Crystal; Symmetry; System; Functional; Vacuum work function [eV]
Sc₄O₅; #87; (100)-oriented surface; DFT-r2SCAN; 2.79